DFT results

When an extra Y atom in organosilicate glass (SiCOH) whose bridges are one-quarter CH2 (averaged over the lowest-energy site in each cell) is calculated with r2SCAN+rVV10 on r2SCAN geometries (remark: not checked against measurements; the glass is a bond-switching model), the (+3/+1) charge transition level above the VBM is 1.24 eV and the (+1/0) charge transition level above the VBM is 4.14 eV.